Calculations on the Pt_Fe defect in L21 FeCo2Ga (on 1 of 8 sublattice sites) with r²SCAN (remark: doubtful: it includes the strain energy of another functional's geometry) yield a ΔE_sub of 0.74 eV.